We ran r2SCAN meta-GGA on a pair made of an interstitial Li atom and S replacing O in monoclinic hafnium(IV) oxide (remark: some electrons of S_O–Li_i(-1) may be the host's own; some electrons of Li_i(-1) may be the host's own; a level of S_O–Li_i may be missing) and found that its binding energy (positive if they attract) (S_O(0) + Li_i(-1) → S_O–Li_i(-1)) is 0.39 eV.
When a vacant N site in N1 O6 Ta3 in Cm (2a site at (0.94, 0, 0.79)) is calculated with r2SCAN with HSE06 band edges (remark: further charges may be stable; By its imaginary polar vibration the perfect crystal would distort at 0 K, and these numbers are for the undistorted form), the emission width at 300 K (hole capture at charge +2) is 0.65 eV.